DFT-PBE predicts that Cd2Te3Zn (P3m1, no. 156) (-1.2% biaxial strain parallel to (0001)) has an atomic volume of 33 A^3/atom. DFT-PBEsol gives a 2D sheet of Bi2Te3 (uniaxial strain εxx = +1%, x ∥ shortest lattice vector) a strain-induced change in total energy of 0.495 meV atom⁻¹ and a uniaxial membrane stress (negative in compression) of 0.501 N/m. hybrid DFT (HSE06) predicts that antifluorite Li2Se (+0.5% biaxial strain parallel to (110)) has a calculated Eg^dir of 4.253 eV. DFT-PBE predicts that ordered Si0.5Ge0.5 (R-3m, no. 166) has a calculated band gap of 0.4 eV. As measured, Si0.5Ge0.5 (alloy, amorphous) has an optical gap of 1.43 eV (film, hydrogenated a-Si,Ge:H, about 50 at.% Ge, magnetron sputtered, Tauc plot). revPBE predicts that ordered CsGeCl1.5Br1.5 (Cm, no. 8) (strained +1.5% in shear between [001] and [010]) (remark: doubtful: the gap is so narrow that the bands may be inverted) has a CBM effective mass of 0.09 m_e. DFT-PBEsol gives Fe3Ni2Pd (C2/m, no. 12) ((001) plane strained biaxially by +2%, remaining dimensions unchanged) an electronic DOS in a window of about ±0.2 eV centered on the Fermi energy of 0.860 states/eV per atom, a near-EF spin polarization of -61.84 %, a maximum spin magnetic moment on a single atom of 2.791 μ_B, a strain-induced change in total energy of 11.90 meV atom⁻¹ and an average in-plane stress (σxx + σyy)/2 (tensile > 0) of 7.926 GPa. DFT-PBEsol gives zinc-blende BiGa a Poisson's ratio (Hill) of 0.286, a vL (polycrystal) of 3.088 km s⁻¹, a polycrystalline transverse sound velocity of 1.691 km s⁻¹ and an elastic-constant Debye temperature TD of 177.3 K. SCAN gives Al5N6Sc (P3m1, no. 156) an orientationally averaged effective hole mass (harmonic average) of 1.469 m_e.